Simulation summary

With GGA-PBE, we obtain for Ca2ZrTiO4S2 in I4mm, no. 107 (remark: doubtful) a me* of 0.91 m0. With GGA-PBE, we obtain for GeZr2TiO8 in C2/m, no. 12 (lattice parameters set to HfZr2TiO8 values) a hole effective mass (harmonic mean over directions) of 1.970 m0. With SCAN, we obtain for ScInN2 in P3m1, no. 156 (+2.4% equibiaxial strain in (0001)) a calculated band gap of 1.40 eV. With DFT-LDA, we obtain for Nb3WO8 in Cmmm, no. 65 a near-Fermi-level density of states (DOS, window half-width ≈ 0.4 eV) of 0.470 states/eV per atom. Calculations on Cs4Cr2O5 in C2/c with PBE+U yield a ΔHf of -1.76 eV/atom. With GGA-PBEsol, we obtain for Na3LiS4 in P-3m1, no. 164 (+2.4% equibiaxial strain in (0001)) (remark: doubtful) a hole effective mass (harmonic mean over directions) of 1.173 m0. Calculations on TlGaSeTe in Fmmm, no. 69 with GGA-PBEsol yield a unit cell dimension a of 6.598 Å, a cell parameter along the b axis of 11.38 Å, a unit cell dimension c of 11.72 Å, a mass density of 7.253 g/cm3, an average distance from each atom to its closest neighbor of 2.715 Å and a distance from selenium to the closest atom in its first coordination shell of 2.457 Å. With GGA-PBEsol, we obtain for Mg14SnSb in Amm2, no. 38 a near-Fermi-level density of states (DOS, window half-width ≈ 0.4 eV) of 0.418 states/eV per atom. Calculations on HfSnS2Se2 in P3m1, no. 156 (-1.2% equibiaxial strain in (0001)) with PBE+D3(BJ) yield a strain-induced change in total energy of 3.379 meV per atom and an average in-plane stress (σxx + σyy)/2 (tensile > 0) of -1.852 GPa. In the lab, BaTiO3 (Pm-3m) shows a band gap of 3.41 eV (thermal gap from high-temperature equilibrium conductivity (above 600 C), conductivity minimum vs PO2). With HSE, we obtain for cubic BaTiO3 a calculated band gap of 3.13 eV. Calculations on GeSi3 in R3m, no. 160 with GW (G0W0@PBE) yield a calculated band gap of 1.08 eV. With GGA-PBEsol, we obtain for GeSiO4 in Pmn21 (+1.6% biaxial strain in the (001) plane) a longest center-to-vertex distance in the Ge coordination polyhedron of 1.943 Å and a strain perpendicular to the (001) plane of -1.559 %.